Calculated properties

1. transition state for conversion of W(OH)Br4 and H2O into W(OH)2Br3 and HBr by homogeneous vapor-phase protonolysis, on the doublet surface: ωB97X-D3(BJ) length of the breaking W–Br bond 2.84 Å, Mayer bond order of the breaking W–Br bond 0.44, length of the breaking H–O bond 1.46 Å, Mayer bond order of the breaking H–O bond 0.21, distance between the W and O atoms of the bond being made 1.98 Å, Mayer bond order (MBO) of the W–O bond being formed 0.90